First-principles data

compound, space group, system, functional, remark, result
Sc4AsS2, "P21/m, #11", "Si substitutional on As (SiAs), substitution level 1/4", PBEsol, doubtful: it relaxed to a cell whose proportions differ from the given one's by over 8%, substitution energy 1.07 eV
Cs2GeBr6, "Fm-3m, #225", -, OFR2, doubtful, hole effective mass (harmonic mean over directions) 1.630 mₑ
Ag2HgSnS2Se2, "C2, #5", "Au substitutional on Ag (AuAg), x_Au = 12.5%", HSE06, -, lattice parameter a 13.54 Å; unit-cell parameter b 5.837 Å; unit-cell edge length c 5.940 Å; average nearest-neighbor distance at the 4-coordinate dopant site 2.734 Å; volume change per atom -0.185 %
TiV2, I4/mmm, "(110) surface, 10.7 Å film", HSE06, doubtful: it includes the strain energy of another functional's geometry, E_surf 2.39 J/m²